DFT results

We ran PBEsol on interstitial Ni in wurtzite AlN (P63mc) (charge +1, 1 unpaired electron) (remark: sensitive to a small gap between the defect's levels) and found that its bond-stretching force constant k between Ni and its 4th closest N atom is -1.1 eV/Å².